Calculations on Sr<sub>6</sub>Co<sub>2</sub>C<sub>6</sub>P<sub>5</sub>N (space group #6) with r²SCAN50 yield an energy relative to the composition-weighted average of Sr<sub>3</sub>CoC<sub>3</sub>N<sub>3</sub> and Sr<sub>3</sub>CoC<sub>3</sub>P<sub>3</sub> in their P63/m forms of 2.796 meV per atom.
With DFT-r2SCAN, we obtain for Sr<sub>3</sub>CoC<sub>3</sub>PN<sub>2</sub> (space group #6) (remark: doubtful: the cell and its end members may not have kept one structure) an energy relative to the composition-weighted average of Sr<sub>3</sub>CoC<sub>3</sub>N<sub>3</sub> and Sr<sub>3</sub>CoC<sub>3</sub>P<sub>3</sub> in their P63/m forms of 12.17 meV per atom.